Calculated properties

Calculations on La2NiCuGe2 (P-6m2) with MACE-MPA-0 (machine-learned potential) yield a bulk elastic modulus of 66 GPa.
With DFT (PBEsol), we obtain for HfTi₂NiSi₄ (Pm) a DOS near E_F (about ±0.2 eV) of 0.546 states/eV per atom.
With hybrid DFT (HSE06), we obtain for Nb₅W₄Co (P4/mmm) ((100) in-plane biaxial strain of -3%) (remark: not the ground state; doubtful) a DOS near E_F (about ±0.2 eV) of 0.538 states/eV per atom, a total energy per atom referenced to zero strain of 37.84 meV/atom and an average in-plane normal stress (+ tensile, − compressive) of -12.58 GPa.
With DFT-LDA, we obtain for SrMoW5S8 (P1) (at 15 GPa) a DOS near E_F (about ±0.4 eV) of 0.435 states/eV per atom.